Calculated properties

Calculations on Be at infinite dilution in orthorhombic Nb$_{3}$N (space group Pnma) with r2SCAN yield an enthalpy of solution of Be substituting for N of 1.99 eV, a heat of solution of beryllium on the nitrogen sublattice at the solubility limit of 2.57 eV and a volume change per Be atom substituting for N of 4.7 Å³.